Computed values

Q: What does r²SCAN+rVV10 give for the reaction Ge-Ge + H2O → Ge-OH + H-Ge of one molecule with one Ge-Ge bond in amorphous GeSe (at one 2.5 Å bond picked as typical, with the attacked Ge bonded to 2 Se and 2 Ge, and the leaving Ge to 2 Se and 2 Ge at angles of 92°, 99° and 144° to the bond) (remark: a learned potential made the glass)?
A: The zero-point energy correction to the pre-reaction complex energy (relative to the free gas and the empty glass) is 0.07 eV, the ZPE correction to the TS energy (relative to the gas-phase molecule and the empty glass) is -0.07 eV and the ZPE-corrected minus uncorrected reaction energy (both measured from the free gas and the empty glass) is 0.00 eV.

Task: estimate the r²SCAN+rVV10 result for the reaction La-O + NH3 → La-NH2 + H-O of one molecule with one La-O bond in amorphous phase of La2Si2O7 (at a representative 2.64 Å La–O bond, with the attacked La coordinated by 8 O, and the leaving O by 1 Si and 3 La at 94°, 98° and 113° to that bond) (remark: a learned potential made the glass).
Answer: zero-point energy correction to the pre-reaction complex energy (relative to the free gas and the empty glass) 0.14 eV